- WSi2 in I4/mmm, interstitial C, under 1 bar each of CH4 and H2, if no compound forms: RPBE on rescaled r²SCAN geometries (remark: not checked against measurements) common logarithm of the equilibrium C-to-host atom ratio in solid solution at 100 °C -67.3, common logarithm of the equilibrium C-to-host atom ratio in solid solution at 400 °C -34.8, common logarithm of the equilibrium C-to-host atom ratio in solid solution at 800 °C -19.5
- MoN in Pnma, orthorhombic, C interstitial, C takes a site of N and pushes that atom out, under 1 bar each of CH4 and H2, if no compound forms: r²SCAN+rVV10 on rescaled r²SCAN geometries (remark: not checked against measurements; the defect's cell may have distorted, which slightly raises its energy) common logarithm of the equilibrium C-to-host atom ratio in solid solution at 100 °C -51.6, common logarithm of the equilibrium C-to-host atom ratio in solid solution at 400 °C -26.2, common logarithm of the equilibrium C-to-host atom ratio in solid solution at 800 °C -14.1
- Re in P6₃/mmc, hexagonal, C interstitial, under 1 bar each of CH4 and H2, if no compound forms: RPBE on rescaled r²SCAN geometries (remark: the same calculation in r2SCAN missed its lab check on heats of solution) common logarithm of the equilibrium C-to-host atom ratio in solid solution at 100 °C -11.9, common logarithm of the equilibrium C-to-host atom ratio in solid solution at 400 °C -4.4
- Zr in P6₃/mmc, hexagonal, C interstitial, under 1 bar each of CH4 and H2, if no compound forms: PBEsol on rescaled r²SCAN geometries (remark: the same calculation in r2SCAN missed its lab check on heats of solution; beyond the dilute limit, so only a formal value) common logarithm of the equilibrium C-to-host atom ratio in solid solution at 100 °C 15.9, common logarithm of the equilibrium C-to-host atom ratio in solid solution at 400 °C 11.2, common logarithm of the equilibrium C-to-host atom ratio in solid solution at 800 °C 9.2